First-principles data

crystal	space group	case	functional	result
zincblende GaSb	-	+2.4% biaxial strain in (111), no Poisson relaxation	DFT (PBEsol)	elastic strain energy 10.56 meV atom⁻¹; average in-plane stress (σ_xx + σ_yy)/2 (tensile > 0) 2.740 GPa
Ag2HgSnS2TeSe	Cm	-	hybrid DFT (HSE06)	volume 27.9 Å³ per atom